Simulation summary

Crystal & Space group & System & Theory & Remark & E$_{surf}$ [J m-2] & experiment \\
\hline
face-centered cubic Rh & - & (1 1 1) facet, 10.9 Å film & DFT (r2SCAN) & - & 2.26 & - \\
orthorhombic PtSi & Pnma & (100) surface, 5.6 Å film & DFT-PBEsol & - & 1.74 & - \\
tetragonal Fe1 Mn1 & P4/mmm, no. 123 & (1 1 0) facet, 5.1 Å film & MEAM (force field) & - & 1.97 & - \\
tetragonal Pb3 Se1 Sn1 Te3 & P4/mmm, no. 123 & (1 1 0) facet, 12.9 Å film & DFT (r2SCAN) & doubtful: it includes the strain energy of another functional's geometry & 0.12 & - \\
tetragonal Pb1 S2 & I4/mcm, no. 140 & (1 0 0) facet, 6.1 Å film & DFT-PBE & doubtful: it includes the strain energy of another functional's geometry & 0.33 & - \\
tetragonal Ag3 Pd1 & I4/mmm, no. 139 & (1 0 0) facet, 6.2 Å film & revPBE & doubtful: it includes the strain energy of another functional's geometry & 0.82 & - \\
PbZnO2 & P21/m & (010) surface, 5.5 Å film & DFT (r2SCAN) & doubtful: the reference from which the result counts may be unsound & 0.46 & - \\
hexagonal C2 Mo1 Si1 & P6$_{3}$mc, no. 186 & (10-10) facet, 8.0 Å film & PET-OMAD-S (machine-learned potential) & - & 1.72 & - \\
TaGe2 & P6222 & (0001) surface, 13.5 Å film & DFT-PBEsol & - & 2.01 & - \\
tetragonal Ge1 O4 Sn1 & P-42$_{1}$m, no. 113 & (1 0 0) facet, 9.3 Å film & DFT (LDA) & doubtful: it includes the strain energy of another functional's geometry & 1.35 & - \\
tetragonal Co1 Si2 Ti1 Zr1 & I-4m2, no. 119 & (1 0 0) facet, 5.7 Å film & PET-OMat-S (machine-learned potential) & - & 1.87 & - \\
TiMo2Si6 & C222 & (001) surface, 12.9 Å film & PET-MAD-S 1.6 (machine-learned potential) & - & 2.01 & - \\
rhombohedral LiNbO$_{3}$ & R3c, no. 161 & (11-20) facet, 7.8 Å film & PET-OMAD-S (machine-learned potential) & - & 1.21 & - \\
trigonal Al2 C1 S1 & P3m1, no. 156 & (11-20) facet, 6.9 Å film & MACE-MPA-0+D3(BJ) (machine-learned potential) & - & 1.39 & - \\
tetragonal Pd1 Si1 & P4/nmm, no. 129 & (1 0 0) facet, 13.6 Å film & DFT (LDA) & doubtful: it includes the strain energy of another functional's geometry & 1.46 & - \\
fcc Co & - & (0 0 1) facet, 5.3 Å film & revPBE & doubtful: it includes the strain energy of another functional's geometry & 2.73 & Co (Fm-3m): mean surface energy 2.282 J/m² (high temperature, near melting point) \\
antifluorite Mg$_{2}$Ge & Fm-3m, no. 225 & (3 1 1) facet, 5.8 Å film & PBEsol+D3(BJ) & - & 1.49 & - \\
orthorhombic C1 Ge1 Si2 & Pmn2$_{1}$, no. 31 & (1 0 0) facet, 8.1 Å film & SevenNet-0 (machine-learned potential) & - & 0.72 & - \\
tetragonal Ni1 W1 & P4/mmm, no. 123 & (1 1 0) facet, 9.3 Å film & DFT (LDA) & doubtful: it includes the strain energy of another functional's geometry & 3.23 & - \\
cubic Ag2 Al1 Sc1 & Fm-3m, no. 225 & (1 1 0) facet, 4.6 Å film & DFT-PBEsol & - & 1.32 & - \\
EuGe2-type CaSi2 & P-3m1 & (11-20) surface, 5.8 Å film & DFT-PBE & - & 0.83 & - \\
hexagonal Ge1 Pd1 Ti1 & P-62m, no. 189 & (10-10) facet, 18.9 Å film & DFT (r2SCAN) & - & 1.71 & - \\
γ-AlH$_{3}$ & - & (0 1 0) facet, 7.3 Å film & revPBE+D3(BJ) & doubtful: the cells may differ in a second way, such as a distortion that only some of them made, so their differences needn't come from the stated change & 0.47 & - \\
orthorhombic As1 Ga2 In1 P2 & Imm2, no. 44 & (1 0 0) facet, 4.0 Å film & PET-OMat-S (machine-learned potential) & - & 0.47 & - \\